First-principles data

Cr on Al's site in wurtzite AlN (P63mc) (charge 0, spin 3/2, about Cs symmetry, nucleus: Al with 4 N at 1.88 to 1.89 Å, 3.05 Å from the atom with the most spin) was studied in DFT-HSE06 (remark: the isotropic part lacks core polarization), where its ²⁷Al principal hyperfine constant A_ii (smallest in magnitude) equals 4.26 MHz, its intermediate-magnitude principal component of A(²⁷Al) equals 4.33 MHz and its largest-magnitude principal value of the ²⁷Al hyperfine tensor equals 6.71 MHz. Be on Al's site in α-Al2O3 (R-3c) (charge 0, spin 1/2, about C1 symmetry, nucleus: Al with 6 O at 1.85 to 1.97 Å, 3.35 Å from the atom with the most spin) was studied in DFT-HSE06 (remark: the isotropic part lacks core polarization), where its ²⁷Al principal hyperfine constant A_ii (smallest in magnitude) equals -3.77 MHz, its intermediate-magnitude principal component of A(²⁷Al) equals -4.90 MHz and its largest-magnitude principal value of the ²⁷Al hyperfine tensor equals -5.36 MHz.